First-principles data

Ti2ReS3Se3 [Cm] by r²SCAN+rVV10 -> atomic volume 20.0 Å³ per atom
Ba₂SiS₄ [Ama2] by DFT (LDA) -> computed lowest direct bandgap 3.094 eV